Simulation summary

According to r²SCAN shifted to the HSE06 gap, GdP$_{5}$ (space group P2$_{1}$/m, monoclinic) has a calculated energy difference ΔE (absorption onset minus band gap) of 0.74 eV, an absorption threshold for vertical transitions at α = 10 μm⁻¹ of 2.23 eV, an α$_{direct}$ at λ = 589 nm of 8.2 per μm and a maximum theoretical PV efficiency for a 0.5-micrometer-thick absorber (direct absorption only) of 10.6 %.
At the r²SCAN shifted to the HSE06 gap level, SrCu$_{2}$Se$_{2}$ (space group P$\bar{3}$m1, trigonal) shows a calculated energy difference ΔE (absorption onset minus band gap) of 0.05 eV, an absorption threshold for vertical transitions at α = 10 μm⁻¹ of 2.96 eV, an α$_{direct}$ at λ = 589 nm of 3.8 per μm and a maximum theoretical PV efficiency for a 0.5-micrometer-thick absorber (direct absorption only) of 27.1 %.
At the r²SCAN+rVV10 shifted to the HSE06 gap level, LuGeTe$_{3}$ (space group P$\bar{3}$1m, trigonal) shows a calculated energy difference ΔE (absorption onset minus band gap) of 0.40 eV, an absorption threshold for vertical transitions at α = 10 μm⁻¹ of 2.25 eV, an α$_{direct}$ at λ = 589 nm of 7.1 per μm and a maximum theoretical PV efficiency for a 0.5-micrometer-thick absorber (direct absorption only) of 20.5 %.
According to r²SCAN+U shifted to the HSE06 gap, MgMn8Si10O30 (space group P1) has a calculated energy difference ΔE (absorption onset minus band gap) of 0.60 eV, an absorption threshold for vertical transitions at α = 10 μm⁻¹ of 6.33 eV, an α$_{direct}$ at λ = 589 nm of 0.00 per μm and a maximum theoretical PV efficiency for a 0.5-micrometer-thick absorber (direct absorption only) of 11.7 %.
According to r²SCAN shifted to the HSE06 gap + SOC, Na$_{2}$MgHfTe$_{4}$ (space group P2/m, monoclinic) has a calculated energy difference ΔE (absorption onset minus band gap) of 0.03 eV, an absorption threshold for vertical transitions at α = 10 μm⁻¹ of 2.08 eV, an α$_{direct}$ at λ = 589 nm of 11 per μm and a maximum theoretical PV efficiency for a 0.5-micrometer-thick absorber (direct absorption only) of 18.1 %.
At the r²SCAN+rVV10 shifted to the HSE06 gap level, CsCeS$_{2}$F (space group P2$_{1}$/m, monoclinic) shows a calculated energy difference ΔE (absorption onset minus band gap) of 0.28 eV, an absorption threshold for vertical transitions at α = 10 μm⁻¹ of 2.76 eV, an α$_{direct}$ at λ = 589 nm of 0.00 per μm and a maximum theoretical PV efficiency for a 0.5-micrometer-thick absorber (direct absorption only) of 8.0 %.
According to r²SCAN+rVV10 shifted to the HSE06 gap, Tl2(SeH)I (space group P21/m) has a calculated energy difference ΔE (absorption onset minus band gap) of 0.05 eV, an absorption threshold for vertical transitions at α = 10 μm⁻¹ of 2.76 eV, an α$_{direct}$ at λ = 589 nm of 0.00 per μm and a maximum theoretical PV efficiency for a 0.5-micrometer-thick absorber (direct absorption only) of 18.8 %.
At the r²SCAN+U shifted to the HSE06 gap level, CoMn$_{2}$(PO$_{4}$)$_{3}$ (space group P$\bar{1}$, triclinic) shows a calculated energy difference ΔE (absorption onset minus band gap) of 0.18 eV, an absorption threshold for vertical transitions at α = 10 μm⁻¹ of 2.38 eV, an α$_{direct}$ at λ = 589 nm of 0.00 per μm and a maximum theoretical PV efficiency for a 0.5-micrometer-thick absorber (direct absorption only) of 14.4 %.
At the r²SCAN+rVV10 shifted to the HSE06 gap level, CsReBr$_{4}$ (space group Pbca, orthorhombic) shows a calculated energy difference ΔE (absorption onset minus band gap) of 0.04 eV, an absorption threshold for vertical transitions at α = 10 μm⁻¹ of 2.61 eV, an α$_{direct}$ at λ = 589 nm of 0.00 per μm and a maximum theoretical PV efficiency for a 0.5-micrometer-thick absorber (direct absorption only) of 7.8 %.
According to r²SCAN+U shifted to the HSE06 gap, NaFe2O3 (space group P21/m) has a calculated energy difference ΔE (absorption onset minus band gap) of 1.36 eV, an absorption threshold for vertical transitions at α = 10 μm⁻¹ of 3.03 eV, an α$_{direct}$ at λ = 589 nm of 0.00 per μm and a maximum theoretical PV efficiency for a 0.5-micrometer-thick absorber (direct absorption only) of 4.3 %.
At the r²SCAN+rVV10 shifted to the HSE06 gap level, CsAgPuSe3 (space group Cmcm) shows a calculated energy difference ΔE (absorption onset minus band gap) of 0.33 eV, an absorption threshold for vertical transitions at α = 10 μm⁻¹ of 1.53 eV, an α$_{direct}$ at λ = 589 nm of 22 per μm and a maximum theoretical PV efficiency for a 0.5-micrometer-thick absorber (direct absorption only) of 22.1 %.
According to r²SCAN+U shifted to the HSE06 gap, Ti2O3 (space group Cc) has a calculated energy difference ΔE (absorption onset minus band gap) of 0.24 eV, an absorption threshold for vertical transitions at α = 10 μm⁻¹ of 2.30 eV, an α$_{direct}$ at λ = 589 nm of 6.0 per μm and a maximum theoretical PV efficiency for a 0.5-micrometer-thick absorber (direct absorption only) of 18.6 %.
According to r²SCAN+rVV10 shifted to the HSE06 gap, Rb$_{2}$OsBrCl$_{6}$ (space group P$\bar{1}$, triclinic) has a calculated energy difference ΔE (absorption onset minus band gap) of 0.00 eV, an absorption threshold for vertical transitions at α = 10 μm⁻¹ of 0.93 eV, an α$_{direct}$ at λ = 589 nm of 18 per μm and a maximum theoretical PV efficiency for a 0.5-micrometer-thick absorber (direct absorption only) of 26.4 %.
At the r²SCAN shifted to the HSE06 gap level, AgPuMo2O8 (space group I-4) shows a calculated energy difference ΔE (absorption onset minus band gap) of 0.04 eV, an absorption threshold for vertical transitions at α = 10 μm⁻¹ of 3.11 eV, an α$_{direct}$ at λ = 589 nm of 0.00 per μm and a maximum theoretical PV efficiency for a 0.5-micrometer-thick absorber (direct absorption only) of 15.0 %.
According to r²SCAN+rVV10 shifted to the HSE06 gap, Ga$_{4}$GeSb$_{2}$Te (space group I$\bar{4}$2m, tetragonal) has a calculated energy difference ΔE (absorption onset minus band gap) of 0.10 eV, an absorption threshold for vertical transitions at α = 10 μm⁻¹ of 2.03 eV, an α$_{direct}$ at λ = 589 nm of 14 per μm and a maximum theoretical PV efficiency for a 0.5-micrometer-thick absorber (direct absorption only) of 27.0 %.
According to r²SCAN+rVV10 shifted to the HSE06 gap, KCrAs$_{2}$OSe$_{6}$ (space group C2, monoclinic) has a calculated energy difference ΔE (absorption onset minus band gap) of 0.12 eV, an absorption threshold for vertical transitions at α = 10 μm⁻¹ of 2.40 eV, an α$_{direct}$ at λ = 589 nm of 1.9 per μm and a maximum theoretical PV efficiency for a 0.5-micrometer-thick absorber (direct absorption only) of 20.5 %.
According to r²SCAN+rVV10 shifted to the HSE06 gap, PdS2 (space group C2/m) has a calculated energy difference ΔE (absorption onset minus band gap) of 0.25 eV, an absorption threshold for vertical transitions at α = 10 μm⁻¹ of 1.55 eV, an α$_{direct}$ at λ = 589 nm of 47 per μm and a maximum theoretical PV efficiency for a 0.5-micrometer-thick absorber (direct absorption only) of 22.9 %.
According to r²SCAN+rVV10 shifted to the HSE06 gap, MgGa$_{2}$Te$_{4}$ (space group I$\bar{4}$, tetragonal) has a calculated energy difference ΔE (absorption onset minus band gap) of 0.28 eV, an absorption threshold for vertical transitions at α = 10 μm⁻¹ of 2.74 eV, an α$_{direct}$ at λ = 589 nm of 0.00 per μm and a maximum theoretical PV efficiency for a 0.5-micrometer-thick absorber (direct absorption only) of 11.4 %.
At the r²SCAN+rVV10 shifted to the HSE06 gap level, EuBi3O4Cl4 (space group Pmm2) shows a calculated energy difference ΔE (absorption onset minus band gap) of 0.00 eV, an absorption threshold for vertical transitions at α = 10 μm⁻¹ of 3.49 eV, an α$_{direct}$ at λ = 589 nm of 2.7 per μm and a maximum theoretical PV efficiency for a 0.5-micrometer-thick absorber (direct absorption only) of 21.6 %.
At the r²SCAN+U shifted to the HSE06 gap level, Mg2UMoO6 (space group R3) shows a calculated energy difference ΔE (absorption onset minus band gap) of 0.09 eV, an absorption threshold for vertical transitions at α = 10 μm⁻¹ of 2.80 eV, an α$_{direct}$ at λ = 589 nm of 0.00 per μm and a maximum theoretical PV efficiency for a 0.5-micrometer-thick absorber (direct absorption only) of 9.0 %.
At the r²SCAN+U+rVV10 shifted to the HSE06 gap level, K2MnBr6 (space group P21/c) shows a calculated energy difference ΔE (absorption onset minus band gap) of 0.27 eV, an absorption threshold for vertical transitions at α = 10 μm⁻¹ of 1.42 eV, an α$_{direct}$ at λ = 589 nm of 37 per μm and a maximum theoretical PV efficiency for a 0.5-micrometer-thick absorber (direct absorption only) of 24.4 %.
According to r²SCAN shifted to the HSE06 gap, Li$_{2}$AgNp$_{3}$S$_{8}$ (space group R3m, rhombohedral) has a calculated energy difference ΔE (absorption onset minus band gap) of 0.20 eV, an absorption threshold for vertical transitions at α = 10 μm⁻¹ of 1.47 eV, an α$_{direct}$ at λ = 589 nm of 12 per μm and a maximum theoretical PV efficiency for a 0.5-micrometer-thick absorber (direct absorption only) of 26.0 %.
At the r²SCAN+U shifted to the HSE06 gap level, Sr$_{2}$CoO$_{4}$ (space group Cmce, orthorhombic) shows a calculated energy difference ΔE (absorption onset minus band gap) of 0.20 eV, an absorption threshold for vertical transitions at α = 10 μm⁻¹ of 2.11 eV, an α$_{direct}$ at λ = 589 nm of 8.8 per μm and a maximum theoretical PV efficiency for a 0.5-micrometer-thick absorber (direct absorption only) of 20.9 %.
According to r²SCAN+rVV10 shifted to the HSE06 gap, RbCeSnSe$_{3}$ (space group P2$_{1}$/m, monoclinic) has a calculated energy difference ΔE (absorption onset minus band gap) of 0.16 eV, an absorption threshold for vertical transitions at α = 10 μm⁻¹ of 3.00 eV, an α$_{direct}$ at λ = 589 nm of 0.83 per μm and a maximum theoretical PV efficiency for a 0.5-micrometer-thick absorber (direct absorption only) of 20.8 %.
According to r²SCAN+rVV10 shifted to the HSE06 gap, CsAgPSe$_{3}$ (space group P2$_{1}$/c, monoclinic) has a calculated energy difference ΔE (absorption onset minus band gap) of 0.37 eV, an absorption threshold for vertical transitions at α = 10 μm⁻¹ of 3.29 eV, an α$_{direct}$ at λ = 589 nm of 0.00 per μm and a maximum theoretical PV efficiency for a 0.5-micrometer-thick absorber (direct absorption only) of 6.4 %.
At the r²SCAN shifted to the HSE06 gap + SOC level, K$_{2}$UO$_{2}$I$_{4}$ (space group C2/m, monoclinic) shows a calculated energy difference ΔE (absorption onset minus band gap) of 0.06 eV, an absorption threshold for vertical transitions at α = 10 μm⁻¹ of 3.15 eV, an α$_{direct}$ at λ = 589 nm of 0.00 per μm and a maximum theoretical PV efficiency for a 0.5-micrometer-thick absorber (direct absorption only) of 15.3 %.
According to r²SCAN shifted to the HSE06 gap, chalcopyrite AgInS2 (space group I-42d) has a calculated energy difference ΔE (absorption onset minus band gap) of 0.11 eV, an absorption threshold for vertical transitions at α = 10 μm⁻¹ of 2.84 eV, an α$_{direct}$ at λ = 589 nm of 5.8 per μm and a maximum theoretical PV efficiency for a 0.5-micrometer-thick absorber (direct absorption only) of 29.0 %.
According to r²SCAN+rVV10 shifted to the HSE06 gap, Ag$_{2}$MnSiSe$_{4}$ (space group Pmn2$_{1}$, orthorhombic) has a calculated energy difference ΔE (absorption onset minus band gap) of 0.17 eV, an absorption threshold for vertical transitions at α = 10 μm⁻¹ of 3.15 eV, an α$_{direct}$ at λ = 589 nm of 0.72 per μm and a maximum theoretical PV efficiency for a 0.5-micrometer-thick absorber (direct absorption only) of 18.3 %.
According to r²SCAN+rVV10 shifted to the HSE06 gap, CuVO4 (space group Imma) has a calculated energy difference ΔE (absorption onset minus band gap) of 0.45 eV, an absorption threshold for vertical transitions at α = 10 μm⁻¹ of 2.40 eV, an α$_{direct}$ at λ = 589 nm of 0.00 per μm and a maximum theoretical PV efficiency for a 0.5-micrometer-thick absorber (direct absorption only) of 12.1 %.
At the r²SCAN shifted to the HSE06 gap level, FeAs$_{4}$ (space group C2/m, monoclinic) shows a calculated energy difference ΔE (absorption onset minus band gap) of 0.46 eV, an absorption threshold for vertical transitions at α = 10 μm⁻¹ of 1.56 eV, an α$_{direct}$ at λ = 589 nm of 21 per μm and a maximum theoretical PV efficiency for a 0.5-micrometer-thick absorber (direct absorption only) of 17.0 %.
According to r²SCAN shifted to the HSE06 gap, CrAsTe (space group Pca2$_{1}$, orthorhombic) has a calculated energy difference ΔE (absorption onset minus band gap) of 0.44 eV, an absorption threshold for vertical transitions at α = 10 μm⁻¹ of 1.71 eV, an α$_{direct}$ at λ = 589 nm of 27 per μm and a maximum theoretical PV efficiency for a 0.5-micrometer-thick absorber (direct absorption only) of 20.4 %.
According to r²SCAN+U shifted to the HSE06 gap, BiMn$_{2}$InO$_{6}$ (space group R3, rhombohedral) has a calculated energy difference ΔE (absorption onset minus band gap) of 0.40 eV, an absorption threshold for vertical transitions at α = 10 μm⁻¹ of 1.56 eV, an α$_{direct}$ at λ = 589 nm of 52 per μm and a maximum theoretical PV efficiency for a 0.5-micrometer-thick absorber (direct absorption only) of 21.2 %.